First-principles data

SiO₂(101) (α-cristobalite, 4.9 single silanols/nm²), reaction O-AlBr2* + H → O-AlBr* + HBr (ligand's removal by a hydrogen atom; following O-H* + AlBr3 → O-AlBr2* + HBr; the grafted Al is bonded to one O and one OH of the surface), calculated in a cell of 1.63 square nanometers by rev-vdW-DF2//r2SCAN+rVV10 (remark: not checked against measurements) → transition-state energy above the adsorbed reactants 0.45 eV, energy of the transition state with respect to the infinitely separated reactants 0.34 eV, backward activation energy from the adsorbed product complex 0.04 eV, overall activation energy (maximum energy increase from any state to any later state, including desorption) 0.73 eV